Computed values

compound; space group; case; theory; largest shift of a host atom [Å]
Sn5Si7; P1; neutral Cu interstitial, 24-atom cell; GGA-PBEsol; 0.946
Pt2Si; I4/mmm; neutral Si interstitial, 24-atom cell; GGA-PBEsol; 0.140
Ba₃C; P-31m, no. 162; Hᵢ× defect, simulation box of 24 atoms; GGA-PBE; 0.156
HfN; I4/mmm, no. 139; Oᵢ× defect, biaxially strained by +0.75% in the (001) plane, cell of 32 atoms; GGA-PBE; 0.304
ZrSn2S4Se2; P3m1; neutral Sn interstitial, 36-atom cell; PBE+D3(BJ); 0.342
δ′-NbN; P6₃/mmc, no. 194; Nᵢ× defect, simulation box of 36 atoms; r²SCAN; 0.640
Mo₃Ag; P2/m, no. 10; Nᵢ× defect, simulation box of 24 atoms; r²SCAN; 0.205
Hf₅C₄N; R-3m, no. 166; Cᵢ× defect, simulation box of 30 atoms; r²SCAN; 0.608
GeSi7; P-43m; neutral Si interstitial, 32-atom cell; GGA-PBEsol; 0.110
ZnSe; I-4m2; neutral H interstitial, under +1.2% of biaxial strain in the (001) plane, 32-atom cell; GGA-PBEsol; 0.587
hcp Cu; P6₃/mmc, no. 194; Hᵢ× defect, simulation box of 36 atoms; GGA-PBE; 0.040
Sb₂SeTe₂; R3m, no. 160; Teᵢ× defect, simulation box of 35 atoms; PBE+D3(BJ); 1.611